{"compound": "(100) P2Zn surface", "space_group": "Pna2_1", "system": "9.2 Å thick film", "method": "r²SCAN+D3(BJ)", "surface energy γ [J/m^2]": 0.79}
{"compound": "SrMg2Rh", "space_group": "R3m", "system": "(11-20) surface, 6.9 Å film", "method": "PBEsol", "surface energy γ [J/m^2]": 0.82}